[r²SCAN] hexagonal technetium(VI) oxide (space group P6/mmm): energy of formation = -1.40 eV per atom
[r2SCAN+U+rVV10] monoclinic bismuth manganese trioxide (space group Pc): energy of formation = -1.68 eV per atom
[r2SCAN+rVV10] orthorhombic RbNb3O2N4 (space group Cmcm): energy of formation = -1.63 eV per atom
[r²SCAN] orthorhombic LiMnN (space group Fddd): energy of formation = -0.53 eV per atom
[PBE] tetragonal CeCoIn5 (space group P4/mmm): energy of formation = -0.26 eV per atom
[r2SCAN+rVV10] monoclinic SrSnS2 (space group P21/c): energy of formation = -1.51 eV per atom
[r2SCAN+D4] tetragonal Ti2OTe2 (space group I4/mmm): energy of formation = -1.67 eV per atom
[r²SCAN] monoclinic Li2ZrS3 (space group C2/m): energy of formation = -1.71 eV per atom
[r2SCAN+U+rVV10] monoclinic CsMoCl3 (space group C2/c): energy of formation = -1.57 eV per atom
[r²SCAN] monoclinic MnV2S4 (space group C2/m): energy of formation = -1.20 eV per atom
[r2SCAN+D4] orthorhombic arsenic(V) chloride (space group Pmmn): energy of formation = -0.60 eV per atom
[r²SCAN] orthorhombic CrNiRh (space group Cmcm): energy of formation = -0.05 eV per atom